First-principles data

Q: What does WC give for orthorhombic Y₆PdPtZn₄ (space group Pmmm) (superlattice with a 1 + 1 repeat)?
A: The near-Fermi-level density of states (DOS, window half-width ≈ 0.4 eV) is 0.694 states/eV per atom.